First-principles data

HSE06 gives ecandrewsite (ZnTiO3) (uniaxial [0001] strain of +0.5%) an electron effective mass of 2.69 electron masses.
HSE06 gives BaSrScSbO6 in R3 (same cell size and shape as BaSrScBiO6) (remark: doubtful) an electron effective mass of 0.58 electron masses.
LDA predicts that AlH3 in R-3c (at 15 GPa) has an electron effective mass of 0.33 electron masses.
r²SCAN+D3(BJ) predicts that C6HCl2N3O6 in C2 (at 1.5 GPa) (remark: doubtful) has an electron effective mass of 4.62 electron masses.
r²SCAN+rVV10 predicts that Hf3Sn2S3Se7 in P3m1 has an electron effective mass of 0.45 electron masses.
PBEsol gives CdSnCl6 in P312 an electron effective mass of 0.29 electron masses.
r2SCAN predicts that ordered Mg0.5Cd0.5Se0.75Te0.25 in C2 has an electron effective mass of 0.17 electron masses.
PBEsol predicts that TlZn2I5 in C2 (on the lattice of CsZn2I5) (remark: doubtful) has an electron effective mass of 0.63 electron masses.
r2SCAN gives SrTiSb2O8 in C2/c (remark: doubtful) an electron effective mass of 1.10 electron masses.
PBEsol gives Mg3Be2Se4Te in R3m an electron effective mass of 0.19 electron masses.
PBEsol predicts that Sr4Zr3O10 in I4/mmm (+1% uniaxial strain along [100]) has an electron effective mass of 0.51 electron masses.
PBEsol gives Gd2CN2O2 in P-3m1 (+0.75% (0001) biaxial strain) (remark: doubtful) an electron effective mass of 6.89 electron masses.
LDA gives HgPb4SSe4 in R3m an electron effective mass of 0.13 electron masses.
PBEsol gives ordered CaSrSi0.5Ge0.5 in P-4m2 (remark: doubtful) an electron effective mass of 0.45 electron masses.
r2SCAN gives Ga7N2P2As3 in Cm an electron effective mass of 0.09 electron masses.
LDA gives ordered Cd0.5Zn0.5Se in P3m1 an electron effective mass of 0.08 electron masses.
r2SCAN predicts that MgAgGaSe3 in Cm has an electron effective mass of 0.14 electron masses.
PBEsol predicts that Sr2PbB3P3O15 in C2 (remark: doubtful) has an electron effective mass of 2.17 electron masses.
PBEsol+D3 predicts that In3Ga2AlP6 in Pm has an electron effective mass of 0.10 electron masses.
r²SCAN+D3(BJ) predicts that BiSbSeTe2 in R3m has an electron effective mass of 0.24 electron masses.
PBEsol predicts that Ba2PbO2S2 in P21/m (same cell size and shape as Ba2GeO2S2) has an electron effective mass of 0.36 electron masses.
r²SCAN+D4 predicts that BiInS3 in R3m (on the lattice of BiInSe3) has an electron effective mass of 0.29 electron masses.
TM predicts that NaGaP in C2/m has an electron effective mass of 0.18 electron masses.
HSE06 predicts that Hg2Zn5S7 in I-4m2 has an electron effective mass of 0.20 electron masses.
HSE06 predicts that GaSiO3 in P-31m ([1-100], [0001] shear strain component = +1.5%) has an electron effective mass of 0.40 electron masses.
HSE06 gives ordered MgSb0.5As1.5 in Cmc21 (at 1 GPa) an electron effective mass of 0.36 electron masses.
r2SCAN gives SrHfTeO6 in P312 an electron effective mass of 0.54 electron masses.
PBEsol predicts that PbHg3Te4 in I-42m (remark: doubtful: the gap is so narrow that the bands may be inverted) has an electron effective mass of 0.18 electron masses.
r2SCAN predicts that LaInCdTeSe2 in Pm has an electron effective mass of 0.33 electron masses.
r²SCAN+D4 gives C8H26Al2N4 in P-1 (at 3 GPa) (remark: doubtful: the cell isn't fully relaxed) an electron effective mass of 1.22 electron masses.
r2SCAN predicts that Pb2GeS3 in Amm2 has an electron effective mass of 0.23 electron masses.
PBEsol gives high-pressure clinoenstatite (MgSiO3) an electron effective mass of 0.41 electron masses.